Calculations on carbon diffusing along a symmetric Σ3 (111)[1-10] tilt boundary in FCC iridium with DFT-r2SCAN (remark: this method missed its lab check) yield a segregation energy from its most stable site in bulk Ir (negative if bound) of 0.02 eV.